Relaxed structures from a DFT study of the gas-phase insertion SiBr4 + SiF2 → SiBr3SiBrF2

They can include metastable forms and fragments. Learned potentials proposed many of the starting structures.

A free molecule (4 Br, 2 F and 2 Si atoms, singlet), relaxed in ωB97X-D3(BJ):
8
pbc="F F F"
F 2.111 -0.633 0.708
Si 0.744 -0.929 -0.037
F 0.117 -2.23 0.615
Br 1.142 -1.303 -2.147
Si -0.699 0.862 0.178
Br -2.551 0.379 -0.881
Br -1.115 1.242 2.293
Br 0.251 2.612 -0.73

The products' complex (4 Br, 2 F and 2 Si atoms, singlet), relaxed in ωB97X-D3(BJ):
8
pbc="F F F"
Br 1.547 2.189 -0.607
Si 1.108 0.183 0.146
Br -2.235 1.311 -1.111
Br 2.269 -1.293 -0.978
Br 1.616 0.068 2.272
F -1.334 -1.631 -0.936
Si -1.158 -0.293 -0.104
F -1.814 -0.534 1.319
